compound  symmetry  case  method  result
orthorhombic Ni3FeMn2  Pmmm  -  DFT (r2SCAN)  electronic DOS in a window of about ±0.2 eV centered on the Fermi energy 0.578 states/eV per atom; spin polarization P close to the Fermi level -34.15 %; maximum site-projected spin moment 3.434 μB
tetragonal Co3Rh3MoTi  P4mm  +1.6% (001) biaxial strain, out-of-plane dimension fixed  SCAN  electronic DOS in a window of about ±0.2 eV centered on the Fermi energy 0.653 states/eV per atom
MgCuF4  Cmmm  -  DFT-PBEsol  electronic DOS in a window of about ±0.2 eV centered on the Fermi energy 0.525 states/eV per atom; spin polarization P close to the Fermi level -100 %; maximum site-projected spin moment 0.744 μB
monoclinic NiCo2Fe2  C2/m  -  DFT-PBEsol  electronic DOS in a window of about ±0.2 eV centered on the Fermi energy 0.950 states/eV per atom; spin polarization P close to the Fermi level -62.14 %; maximum site-projected spin moment 2.610 μB
ReMo2S3Se3  -  atomically thin sheet, both in-plane lattice constants changed by +2%  PW91  electronic DOS in a window of about ±0.2 eV centered on the Fermi energy 0.410 states/eV per atom
tetragonal VTi2Hf2N5  I4/mmm  at 8 GPa  DFT-PBEsol  electronic DOS in a window of about ±0.2 eV centered on the Fermi energy 0.463 states/eV per atom
tetragonal AuAgO  P4/mmm  at 2.5 GPa  PW91  electronic DOS in a window of about ±0.2 eV centered on the Fermi energy 0.230 states/eV per atom; Fermi-surface average of vF 7.676 10⁵ m/s
tetragonal Pb2SnCa  P4/mmm  -  AM05  electronic DOS in a window of about ±0.2 eV centered on the Fermi energy 0.353 states/eV per atom